TaNbAsP [Imm2]; LDA; formation energy -0.88 eV per atom
tantalum nitride [P-6m2]; r²SCAN (remark: doubtful: it includes the strain energy of another functional's geometry); formation energy -1.33 eV per atom; vs experimental value: TaN (phase not stated): formation enthalpy -58.2 kcal/mol (298 K)
Se6SnTiZr [Cm]; r2SCAN+rVV10; formation energy -1.07 eV per atom
zirconium disulfide [Pca2_1]; PBEsol; formation energy -1.55 eV per atom; vs experimental value: ZrS2 (P-3m1): formation enthalpy -135.3 kcal/mol (298 K)
MgO6Sn5 [Pmm2]; r2SCAN+rVV10 (remark: doubtful: it includes the strain energy of another functional's geometry); formation energy -1.62 eV per atom
W2Ta [P-3m1]; PBE; formation energy -0.08 eV per atom
Al4P3As [R3m]; PBE+D3 (remark: doubtful: it includes the strain energy of another functional's geometry); formation energy -0.61 eV per atom
boron oxide [R-3c], 2D sheet, 1 monolayer; r2SCAN+rVV10; formation energy -2.50 eV per atom
In4NiO8Zn [F-43m]; PBE (remark: doubtful: it includes the strain energy of another functional's geometry); formation energy -1.34 eV per atom
AlInN2 [R-3m]; PBE; formation energy -0.33 eV per atom
HfTi3N4 [Cmmm]; SevenNet-0 (machine-learned potential); formation energy -1.80 eV per atom
Al2C5SiTa3 [P1]; PBEsol; formation energy -0.01 eV per atom
CdMg2O3 [P2_1/m]; SevenNet-l3i5+D3(BJ) (machine-learned potential); formation energy -2.20 eV per atom
Cd2HgS2Te [P3m1]; r²SCAN; formation energy -0.53 eV per atom
HfO8Si2Th [I-4m2]; LAK; formation energy -3.57 eV per atom
Mn2O8SSe [Amm2]; LDA (remark: doubtful: it includes the strain energy of another functional's geometry); formation energy -1.37 eV per atom